Computed values

LAK gives Ta3Nb3As5P [Cm] (remark: doubtful: it includes the strain energy of another functional's geometry) a TaNbP<sub>2</sub>–TaNbAs<sub>2</sub> mixing energy (Cm endmembers as reference) of 5.421 meV atom⁻¹.